First-principles data

crystal & symmetry & case & method & calculated band gap [eV] \\
\hline
ScZrO & P4/nmm & - & HSE & 0.0 \\
Ag3CuAl4 & P4/mmm & on the lattice of Ru3CuAl4 & LDA (VWN) & 0.0 \\